Calculated properties

Task: estimate the r2SCAN+rVV10 result for BaSrMgAs₂ (Cmc2₁, no. 36) (at a temperature of 600 K).
Answer: phonon frequency below which 50% of the heat is carried for a grain size of 100 nm 44 cm⁻¹ and phonon frequency below which 90% of the heat is carried for a grain size of 100 nm 107 cm⁻¹